First-principles data

At the PBEsol on HSE06 geometries level, a Sn_{Si}-H_{i} pair in diamond cubic silicon [Fd-3m] (charge 0, spin 1/2, about C3v symmetry, nucleus: H with 1 Si at 1.56 Å, part of the defect, 4.39 Å from the atom with the most spin) (remark: this charge is never the stable one; sensitive to the k-mesh) shows a Voronoi spin population of the atom of 0.037 electrons.
According to r2SCAN on HSE06 geometries, a F_{O}-H_{i} pair in α-quartz silicon dioxide [P3221] (charge -1, spin 1/2, about C1 symmetry, nucleus: Si with 1 H at 1.63 Å, 3 O at 1.67 to 1.71 Å, 1 F at 1.68 Å and 1 Si at 2.58 Å, 2.58 Å from the atom with the most spin) (remark: this charge is never the stable one) has a Voronoi spin population of the atom of 0.108 electrons.
According to r2SCAN on HSE06 geometries, a B_{C}-B_{Si} pair in 4H-silicon carbide (4H polytype, charge -1, spin 1/2, on the hexagonal site of Si and the quasi-cubic site of C, about Cs symmetry, nucleus: C with 1 B at 1.70 Å and 3 Si at 1.90 to 1.91 Å, 2.92 Å from the atom with the most spin, mean of 2 alike) has a Voronoi spin population of the atom of 0.051 electrons.
According to r2SCAN on HSE06 geometries, a La_{Hf}-H_{i} pair in monoclinic hafnia [P21/c] (charge -1, spin 1/2, about C1 symmetry, nucleus: Hf with 7 O at 2.05 to 2.26 Å, 3.46 Å from the atom with the most spin) (remark: this charge is never the stable one) has a Voronoi spin population of the atom of 0.019 electrons.
According to DD-PBE0 on HSE06 geometries, v_{N} in sinoite (disilicon dinitride oxide) (charge -2, spin 1/2, about C1 symmetry, nucleus: Si with 1 O at 1.68 Å, 2 N at 1.78 to 1.82 Å and 1 Si at 2.36 Å, 2.36 Å from the atom with the most spin) has a Voronoi spin population of the atom of 0.138 electrons.
At the r2SCAN on HSE06 geometries level, Y_{Si} in beta-silicon nitride (charge 0, spin 1/2, about Cs symmetry, nucleus: Si with 4 N at 1.73 to 1.75 Å, 3.32 Å from the atom with the most spin, mean of 4 alike) shows a Voronoi spin population of the atom of 0.000 electrons.